{"formula": "a-In–Ga–Zn–O with cation ratio In:Ga:Zn = 10:1:1", "case": "O atom (bonded to 3 In and 1 Ga; 2.46 Å from the defect) at an O vacancy holding two H (charge +2; as one H on metal and a hydroxyl; the missing O was bonded to 2 In and 1 Ga; nearest metals Ga at 1.8 Å, In at 2.0 Å, In at 2.3 Å, In at 3.2 Å and In at 3.5 Å)", "xc": "LAK on r2SCAN geometries", "remark": "such values missed their lab check; a learned potential made the glass", "quadrupole coupling C_Q of ¹⁷O [MHz]": -3.77}
{"formula": "a-In–Ga–Zn–O with cation ratio In:Ga:Zn = 4:1:1", "case": "O atom (bonded to 3 In; 3.99 Å from the defect) at interstitial H (charge -1; as a hydroxyl; nearest metals In at 2.4 Å, Ga at 2.5 Å, In at 2.5 Å, In at 2.6 Å and Zn at 2.7 Å)", "xc": "r2SCAN meta-GGA", "remark": "such values missed their lab check; a learned potential made the glass; it may ionize in a larger cell; metals trap two of the electrons, and in HSE06 such forms are almost never as stable as charge +1; includes a lasting rearrangement of the glass", "quadrupole coupling C_Q of ¹⁷O [MHz]": 3.43, "field-gradient asymmetry η": 0.51}
{"formula": "Ga2O3 in the amorphous phase", "case": "O atom (bonded to 3 Ga; 2.66 Å from the defect) at interstitial H (charge -1; as H on metal; nearest metals Ga at 1.5 Å, Ga at 2.6 Å, Ga at 2.6 Å, Ga at 2.7 Å and Ga at 3.4 Å)", "xc": "LAK on r2SCAN geometries", "remark": "such values missed their lab check; a learned potential made the glass; usually not the lowest form at this charge", "quadrupole coupling C_Q of ¹⁷O [MHz]": 4.96}
{"formula": "amorphous In-Ga mixed oxide with a molar In-to-Ga ratio of 2:1", "case": "O atom (bonded to 2 In and 1 Ga; 3.77 Å from the defect) at an O vacancy holding one H (charge +1; as H on metal; the missing O was bonded to 4 In; nearest metals In at 2.0 Å, In at 2.2 Å, In at 2.3 Å, In at 2.6 Å and In at 3.6 Å)", "xc": "LAK on r2SCAN geometries", "remark": "such values missed their lab check; a learned potential made the glass", "quadrupole coupling C_Q of ¹⁷O [MHz]": -3.13}
{"formula": "amorphous In2O3", "case": "O atom (bonded to 3 In; 3.96 Å from the defect) at interstitial H (charge -1; as H on metal; nearest metals In at 1.9 Å, In at 2.0 Å, In at 2.9 Å, In at 3.3 Å and In at 3.4 Å)", "xc": "r2SCAN meta-GGA", "remark": "such values missed their lab check; a learned potential made the glass; the structure isn't a minimum in HSE06; usually not the lowest form at this charge", "quadrupole coupling C_Q of ¹⁷O [MHz]": 4.22, "field-gradient asymmetry η": 0.51}
{"formula": "a-In–Ga–Zn–O with cation ratio In:Ga:Zn = 2:1:2", "case": "O atom (bonded to 1 In, 2 Ga and 1 Zn; 3.78 Å from the defect) at an O vacancy (charge +2; the missing O was bonded to 2 In, 1 Ga and 1 Zn; nearest metals Ga at 2.1 Å, Zn at 2.4 Å, In at 2.4 Å, In at 2.7 Å and Ga at 3.0 Å)", "xc": "r2SCAN meta-GGA", "remark": "such values missed their lab check; a learned potential made the glass; includes a lasting rearrangement of the glass", "quadrupole coupling C_Q of ¹⁷O [MHz]": -3.24, "field-gradient asymmetry η": 0.55}
{"formula": "amorphous Ga-Zn mixed oxide with a molar Ga-to-Zn ratio of 2:1", "case": "O atom (bonded to 1 Ga and 3 Zn at 1.92 to 2.12 Å), defect-free, melt-quenched sample 5", "xc": "LAK on r2SCAN geometries", "remark": "such values missed their lab check; a learned potential made the glass", "quadrupole coupling C_Q of ¹⁷O [MHz]": -1.32}
{"formula": "amorphous Ga-Zn mixed oxide with a molar Ga-to-Zn ratio of 1:1", "case": "O atom (bonded to 2 Ga and 1 Zn; to 2 Ga and 2 Zn without the defect; 4.00 Å from the defect) at interstitial H (charge -1; as H on metal; nearest metals Zn at 1.6 Å, Zn at 1.7 Å, Ga at 2.8 Å, Ga at 3.3 Å and Zn at 3.4 Å)", "xc": "r2SCAN meta-GGA", "remark": "such values missed their lab check; a learned potential made the glass; usually not the lowest form at this charge; includes a lasting rearrangement of the glass", "quadrupole coupling C_Q of ¹⁷O [MHz]": 5.66, "field-gradient asymmetry η": 0.42}
{"formula": "a-In–Ga–Zn–O with cation ratio In:Ga:Zn = 5:1:6", "case": "O atom (bonded to 2 In, 1 Ga and 1 Zn; 2.50 Å from the defect) at an O vacancy (charge +2; the missing O was bonded to 3 In and 1 Ga; nearest metals In at 2.4 Å, In at 2.5 Å, Ga at 2.6 Å, In at 2.8 Å and Zn at 3.4 Å)", "xc": "LAK on r2SCAN geometries", "remark": "such values missed their lab check; a learned potential made the glass", "quadrupole coupling C_Q of ¹⁷O [MHz]": 2.35}
{"formula": "amorphous In-Ga-Zn oxide (In:Ga:Zn = 2:1:3)", "case": "O atom (bonded to 2 In and 2 Zn; 3.63 Å from the defect) at interstitial H (charge +1; as a hydroxyl; nearest metals In at 2.6 Å, Ga at 2.6 Å, In at 2.7 Å, In at 3.1 Å and In at 3.2 Å)", "xc": "r2SCAN meta-GGA", "remark": "such values missed their lab check; a learned potential made the glass; includes a lasting rearrangement of the glass; the sign means little, as η is near 1", "quadrupole coupling C_Q of ¹⁷O [MHz]": -1.77, "field-gradient asymmetry η": 0.94}
{"formula": "amorphous In-Zn mixed oxide with a molar In-to-Zn ratio of 5:1", "case": "O atom (neighbours In at 2.07 Å (which has 5 O), In at 2.14 Å (5 O), In at 2.17 Å (6 O), In at 2.64 Å (6 O); 2.57 Å from the defect) at an O vacancy with one H 2.8 Å away (charge -1; as H on metal; the missing O was bonded to 3 In; the metals nearest to the vacant site are In at 1.5 Å, In at 1.9 Å, In at 2.3 Å, In at 2.8 Å and In at 3.4 Å)", "xc": "LAK on r2SCAN geometries", "remark": "such values missed their lab check; a learned potential made the glass; metals trap two of the electrons, and in HSE06 such forms are almost never as stable as charge +1", "quadrupole coupling C_Q of ¹⁷O [MHz]": 4.16, "field-gradient asymmetry η": 0.86}
{"formula": "amorphous In-Ga mixed oxide with a molar In-to-Ga ratio of 1:1", "case": "O atom (bonded to 2 In and 1 Ga at 1.82 to 2.13 Å), defect-free, melt-quenched sample 5", "xc": "r2SCAN with semicore states", "remark": "such values missed their lab check; a learned potential made the glass", "quadrupole coupling C_Q of ¹⁷O [MHz]": 4.95}
{"formula": "amorphous In-Ga-Zn oxide (In:Ga:Zn = 1:4:1)", "case": "O atom (bonded to 1 In and 2 Ga; 3.18 Å from the defect) at interstitial H (charge +1; as a hydroxyl; nearest metals Ga at 2.5 Å, Ga at 2.6 Å, Ga at 2.6 Å, Ga at 3.1 Å and Ga at 3.2 Å)", "xc": "r2SCAN meta-GGA", "remark": "such values missed their lab check; a learned potential made the glass", "quadrupole coupling C_Q of ¹⁷O [MHz]": 4.17, "field-gradient asymmetry η": 0.66}
{"formula": "a-In–Ga–Zn–O with cation ratio In:Ga:Zn = 1:3:2", "case": "O atom (bonded to 1 In, 1 Ga and 2 Zn; 2.63 Å from the defect) at interstitial H (charge -1; as H on metal; nearest metals Ga at 1.8 Å, In at 2.1 Å, Ga at 2.5 Å, Zn at 2.6 Å and Ga at 2.6 Å)", "xc": "r2SCAN meta-GGA", "remark": "such values missed their lab check; a learned potential made the glass; usually not the lowest form at this charge", "quadrupole coupling C_Q of ¹⁷O [MHz]": 1.83, "field-gradient asymmetry η": 0.85}
{"formula": "amorphous In-Ga mixed oxide with a molar In-to-Ga ratio of 3:1", "case": "O atom (bonded to 2 In and 2 Ga at 1.96 to 2.26 Å), defect-free, melt-quenched sample 5", "xc": "LAK on r2SCAN geometries", "remark": "such values missed their lab check; a learned potential made the glass; the sign means little, as η is near 1", "quadrupole coupling C_Q of ¹⁷O [MHz]": -2.60}
{"formula": "amorphous Ga-Zn oxide (Ga:Zn = 1:5)", "case": "O atom (bonded to 1 Ga and 2 Zn; 2.98 Å from the defect) (the higher in coupling of 2 such) at interstitial H (charge -1; as H on metal; nearest metals Zn at 1.7 Å, Zn at 1.8 Å, Zn at 2.8 Å, Zn at 3.3 Å and Zn at 3.4 Å)", "xc": "r2SCAN meta-GGA", "remark": "such values missed their lab check; a learned potential made the glass; usually not the lowest form at this charge", "quadrupole coupling C_Q of ¹⁷O [MHz]": 5.19, "field-gradient asymmetry η": 0.48}
{"formula": "amorphous Ga-Zn mixed oxide with a molar Ga-to-Zn ratio of 5:1", "case": "O atom (bonded to 3 Ga at 1.86 to 1.90 Å) (the 2nd highest in coupling of 3 such), defect-free, melt-quenched sample 7", "xc": "LAK on r2SCAN geometries", "remark": "such values missed their lab check; a learned potential made the glass", "quadrupole coupling C_Q of ¹⁷O [MHz]": 5.28}
{"formula": "amorphous In-Ga mixed oxide with a molar In-to-Ga ratio of 1:5", "case": "O atom (bonded to 1 In and 2 Ga at 1.86 to 2.10 Å), defect-free, melt-quenched sample 7", "xc": "r2SCAN with semicore states", "remark": "such values missed their lab check; a learned potential made the glass", "quadrupole coupling C_Q of ¹⁷O [MHz]": 4.59}
{"formula": "a-In–Ga–Zn–O with cation ratio In:Ga:Zn = 1:3:6", "case": "O atom (bonded to 2 Ga and 1 Zn at 1.87 to 1.97 Å), defect-free, melt-quenched sample 7", "xc": "r2SCAN with semicore states", "remark": "such values missed their lab check; a learned potential made the glass; the sign means little, as η is near 1", "quadrupole coupling C_Q of ¹⁷O [MHz]": 3.94}
{"formula": "a-In–Ga–Zn–O with cation ratio In:Ga:Zn = 3:2:1", "case": "O atom (bonded to 2 In and 2 Ga; 2.58 Å from the defect) at an O vacancy holding one H (charge +1; as H on metal; the missing O was bonded to 1 In, 2 Ga and 1 Zn; nearest metals Ga at 1.8 Å, In at 2.0 Å, Ga at 2.6 Å, Zn at 3.1 Å and Ga at 3.2 Å)", "xc": "r2SCAN meta-GGA", "remark": "such values missed their lab check; a learned potential made the glass", "quadrupole coupling C_Q of ¹⁷O [MHz]": 2.10, "field-gradient asymmetry η": 0.70}
{"formula": "a-In–Ga–Zn–O with cation ratio In:Ga:Zn = 2:3:1", "case": "O atom (bonded to 3 In and 1 Ga; 3.56 Å from the defect) at an O vacancy (charge 0; the missing O was bonded to 2 Ga and 1 Zn; nearest metals Ga at 1.5 Å, Zn at 1.8 Å, In at 2.5 Å, Ga at 3.0 Å and Zn at 3.2 Å)", "xc": "LAK on r2SCAN geometries", "remark": "such values missed their lab check; a learned potential made the glass; the sign means little, as η is near 1", "quadrupole coupling C_Q of ¹⁷O [MHz]": -2.71}
{"formula": "amorphous In-Zn mixed oxide with a molar In-to-Zn ratio of 2:1", "case": "O atom (bonded to 3 In; 2.69 Å from the defect) at an O vacancy (charge +2; the missing O was bonded to 2 In and 2 Zn; nearest metals Zn at 2.1 Å, In at 2.4 Å, Zn at 2.5 Å, In at 2.7 Å and In at 3.2 Å)", "xc": "HSE06 on r2SCAN geometries", "remark": "such values missed their lab check; a learned potential made the glass", "quadrupole coupling C_Q of ¹⁷O [MHz]": 5.46}
{"formula": "a-InGaZnO4 obtained at a quenching rate of 3 K ps⁻¹", "case": "O atom (bonded to 2 In and 1 Zn; 3.56 Å from the defect) at an O vacancy with one H 3.7 Å away (charge -1; as H on metal; the missing O was bonded to 1 In, 1 Ga and 2 Zn; the metals nearest to the vacant site are Ga at 1.2 Å, Ga at 1.7 Å, Ga at 2.8 Å, Zn at 3.0 Å and In at 3.3 Å)", "xc": "r2SCAN meta-GGA", "remark": "such values missed their lab check; a learned potential made the glass; it may ionize in a larger cell; metals trap two of the electrons, and in HSE06 such forms are almost never as stable as charge +1", "quadrupole coupling C_Q of ¹⁷O [MHz]": 4.49, "field-gradient asymmetry η": 0.30}
{"formula": "amorphous In-Zn oxide (In:Zn = 1:2)", "case": "O atom (bonded to 4 Zn; 3.26 Å from the defect) at an O vacancy (charge +2; the missing O was bonded to 1 In and 3 Zn; nearest metals Zn at 2.3 Å, In at 2.4 Å, Zn at 2.8 Å, Zn at 2.9 Å and Zn at 3.0 Å)", "xc": "r2SCAN meta-GGA", "remark": "such values missed their lab check; a learned potential made the glass", "quadrupole coupling C_Q of ¹⁷O [MHz]": 2.94, "field-gradient asymmetry η": 0.70}
{"formula": "amorphous In-Ga-Zn oxide (In:Ga:Zn = 2:1:1)", "case": "O atom (bonded to 1 In and 2 Ga; 3.89 Å from the defect) at an O vacancy holding one H (charge -1; as H on metal; the missing O was bonded to 1 In, 1 Ga and 1 Zn; nearest metals Ga at 1.5 Å, In at 1.9 Å, Zn at 2.4 Å, Ga at 3.4 Å and Ga at 3.6 Å)", "xc": "LAK on r2SCAN geometries", "remark": "such values missed their lab check; a learned potential made the glass; it may ionize in a larger cell; metals trap two of the electrons, and in HSE06 such forms are almost never as stable as charge +1", "quadrupole coupling C_Q of ¹⁷O [MHz]": 4.78}
{"formula": "a-In–Ga–Zn–O with cation ratio In:Ga:Zn = 1:2:1", "case": "O atom (bonded to 1 In and 3 Ga; 2.96 Å from the defect) at interstitial H (charge -1; as H on metal; nearest metals In at 1.7 Å, Ga at 1.8 Å, Ga at 2.5 Å, Zn at 3.1 Å and Ga at 3.4 Å)", "xc": "r2SCAN meta-GGA", "remark": "such values missed their lab check; a learned potential made the glass; usually not the lowest form at this charge; includes a lasting rearrangement of the glass", "quadrupole coupling C_Q of ¹⁷O [MHz]": -2.25, "field-gradient asymmetry η": 0.65}
{"formula": "amorphous In-Ga oxide (In:Ga = 1:2)", "case": "O atom (bonded to 2 In and 1 Ga; 3.14 Å from the defect) at an O vacancy (charge 0; the missing O was bonded to 2 In and 1 Ga; nearest metals Ga at 1.4 Å, In at 2.1 Å, In at 2.5 Å, Ga at 2.9 Å and Ga at 3.3 Å)", "xc": "r2SCAN meta-GGA", "remark": "such values missed their lab check; a learned potential made the glass", "quadrupole coupling C_Q of ¹⁷O [MHz]": 4.28, "field-gradient asymmetry η": 0.40}
{"formula": "amorphous In-Zn oxide (In:Zn = 1:5)", "case": "O atom (bonded to 4 Zn; 3.27 Å from the defect) at an O vacancy with one H 2.7 Å away (charge -1; as H on metal; the missing O was bonded to 4 Zn; the metals nearest to the vacant site are Zn at 1.6 Å, Zn at 1.7 Å, Zn at 1.7 Å, Zn at 2.8 Å and Zn at 3.1 Å)", "xc": "LAK on r2SCAN geometries", "remark": "such values missed their lab check; a learned potential made the glass; metals trap two of the electrons, and in HSE06 such forms are almost never as stable as charge +1", "quadrupole coupling C_Q of ¹⁷O [MHz]": -1.74}
{"formula": "amorphous In-Zn mixed oxide with a molar In-to-Zn ratio of 1:3", "case": "O atom (bonded to 4 Zn; 2.65 Å from the defect) at interstitial H (charge -1; as a hydroxyl; nearest metals Zn at 2.5 Å, Zn at 2.6 Å, Zn at 2.7 Å, Zn at 2.7 Å and In at 2.9 Å)", "xc": "HSE06 on r2SCAN geometries", "remark": "such values missed their lab check; a learned potential made the glass; it may ionize in a larger cell; metals trap two of the electrons, and in HSE06 such forms are almost never as stable as charge +1; includes a lasting rearrangement of the glass", "quadrupole coupling C_Q of ¹⁷O [MHz]": 1.24}
{"formula": "amorphous Ga-Zn oxide (Ga:Zn = 1:2)", "case": "O atom (bonded to 2 Ga and 1 Zn at 1.81 to 2.01 Å), defect-free, quenched sample 3", "xc": "LAK on r2SCAN geometries", "remark": "such values missed their lab check; a learned potential made the glass; the sign means little, as η is near 1", "quadrupole coupling C_Q of ¹⁷O [MHz]": 5.27}
{"formula": "amorphous In-Ga-Zn oxide (In:Ga:Zn = 3:1:1)", "case": "O atom (bonded to 3 In and 1 Ga at 2.06 to 2.32 Å), defect-free, quenched sample 5", "xc": "LAK on r2SCAN geometries", "remark": "such values missed their lab check; a learned potential made the glass", "quadrupole coupling C_Q of ¹⁷O [MHz]": -1.39}
{"formula": "a-In–Ga–Zn–O with cation ratio In:Ga:Zn = 1:1:4", "case": "O atom (bonded to 1 In and 3 Zn at 1.95 to 2.08 Å), defect-free, melt-quenched sample 5", "xc": "r2SCAN with semicore states", "remark": "such values missed their lab check; a learned potential made the glass", "quadrupole coupling C_Q of ¹⁷O [MHz]": -2.19}